{"formula": "CdScCeH7", "sg": "Pm, #6", "xc": "r2SCAN+rVV10", "remark": "the magnetic order is undecided", "maximum local magnetic moment [μB]": 1.00, "magnetization [T]": 0.15, "magnitude of the spin polarization at the Fermi level [%]": 55}
{"formula": "Ti2O3", "sg": "Pbcn", "xc": "r2SCAN+U", "maximum local magnetic moment [μB]": 0.68, "magnetization [T]": 0.00, "energy of the lowest non-ferromagnetic order relative to the ferromagnetic state [meV per magnetic atom]": -12}
{"formula": "Fe4Mo3O14", "sg": "P42/mnm", "xc": "r2SCAN+U", "maximum local magnetic moment [μB]": 3.93, "magnetization [T]": 0.00, "energy of the lowest non-ferromagnetic order relative to the ferromagnetic state [meV per magnetic atom]": -169}
{"formula": "Ca3IrO6", "sg": "R-3", "xc": "r2SCAN", "maximum local magnetic moment [μB]": 1.21, "magnetization [T]": 0.00, "energy of the lowest non-ferromagnetic order relative to the ferromagnetic state [meV per magnetic atom]": -23}
{"formula": "NbCoF6", "sg": "Pc, #7", "xc": "r2SCAN+U", "maximum local magnetic moment [μB]": 2.62, "magnetization [T]": 0.00, "energy of the lowest non-ferromagnetic order relative to the ferromagnetic state [meV per magnetic atom]": -3}
{"formula": "Cr2Ni2Se5", "sg": "C2/c, #15", "xc": "r2SCAN+rVV10", "maximum local magnetic moment [μB]": 2.80, "magnetization [T]": 0.00, "energy of the lowest non-ferromagnetic order relative to the ferromagnetic state [meV per magnetic atom]": -85}
{"formula": "Sc3FeO6", "sg": "Ibca, #73", "xc": "r2SCAN+U", "maximum local magnetic moment [μB]": 3.99, "magnetization [T]": 0.00, "energy of the lowest non-ferromagnetic order relative to the ferromagnetic state [meV per magnetic atom]": -8}
{"formula": "CrFeMnCoN4", "sg": "I-4, #82", "xc": "r2SCAN", "maximum local magnetic moment [μB]": 3.21}